DFT results

Si(110) surface with each topmost Si atom bonded to one H atom, etch step (*Si)(*SiH)2SiF + HCl(g) → (*SiH)2SiClF + *SiH (HCl breaking the Si-Si back bond), periodic slab with a lateral area of 1.25 nm² | r2SCAN+rVV10 | zero-point correction to the activation barrier (from the adsorbed state) -0.09 eV | zero-point correction to the transition-state energy (relative to the separated reactants) -0.06 eV | zero-point correction to the adsorption energy before reaction 0.03 eV | zero-point correction to the reaction energy (from the separated reactants to the product) 0.05 eV